Simulation summary

1. near-interface V_O–H complex for SiO2 on polar-face 4H-SiC, a-SiO2, 5.0 Å from interface 1 with the Si-terminated (0001) face of 4H-SiC: r2SCAN (remark: one site in one model; not checked against measurements) passivation reaction energy (negative if exothermic) exchanging atoms with H2 molecules (Fermi level at mid-gap of 4H-SiC) 0.34 eV